Calculated properties

With HSE06 hybrid DFT, we obtain for a (10-10) slab of trigonal TiMn2O6 (#162) (8.3 Å thick layer) (remark: not the ground state) an EA of 5.30 eV. Calculations on a (0001) slab of rhombohedral MgMn2F6 (#148) (10.1 Å thick layer) with DFT (PBEsol) yield an EA of 3.37 eV. With r²SCAN+D3(BJ), we obtain for a (11-20) slab of hexagonal KYO2 (#194) (8.6 Å thick layer) an EA of 0.81 eV. Calculations on the (110) surface of LiYS2 (I41/amd) (9.5 Å film) with HSE06 hybrid DFT yield an EA of 2.69 eV. With rev-vdW-DF2, we obtain for a (010) film of SrYAuSe3 (about 8 Å thick (on the ordered crystal's own axes), with Te for the outermost Se) an EA of 4.07 eV. Calculations on a (110) slab of orthorhombic GaVO4 (gallium vanadate) (#63) (13.8 Å thick layer) with r2SCAN meta-GGA yield an EA of 3.87 eV. With HSE06 hybrid DFT, we obtain for a (110) slab of orthorhombic La2STe2 (#36) (8.7 Å thick layer) an EA of 3.55 eV. With HISS+SOC, we obtain for a (100) slab of orthorhombic BaCaSi (#62) (4.2 Å thick layer) an EA of 1.78 eV. Calculations on a (010) slab of monoclinic AlBN2 (#7) (11.3 Å thick layer) with HISS yield an EA of 1.43 eV. Calculations on a (010) slab of orthorhombic Ca2VO4 (#55) (4.6 Å thick layer) with r²SCAN+D3(BJ)-ATM yield an EA of 1.49 eV. With r²SCAN+D3(BJ)-ATM, we obtain for a sheet of trigonal GeBiTe3 (#162) (3L) an EA of 4.31 eV. With r2SCAN meta-GGA, we obtain for a (100) slab of tetragonal BaMgAsH (#129) (11.0 Å thick layer) an EA of 2.15 eV.